## Ca$_3$La$_3$B$_5$O$_{15}$ [P6$_3$mc]
DFT (r2SCAN) results
magnetic moment: 0.00 μB per atom

## Rb2Sr2W3O12 [C2]
DFT (r2SCAN) results
magnetic moment: 0.00 μB per atom